hexagonal titanium digermanide (P6222), (11-20) slab, t_film = 10.6 Å
functional: GAM
remark: doubtful: it includes the strain energy of another functional's geometry
surface energy: 1.75 J m-2

Hf4FePt (P4/mcc), (101) surface, 8.3 Å film
functional: GGA-PBEsol
surface energy: 2.08 J m-2

TiGeO4 (C2/m), (110) surface, 3.5 Å film
functional: r²SCAN
surface energy: 0.62 J m-2

trigonal Co-Pd-Ni compound CoPdNi2 (P3m1), (11-20) slab, t_film = 6.4 Å
functional: MACE-MPA-0 (machine-learned potential)
surface energy: 1.97 J m-2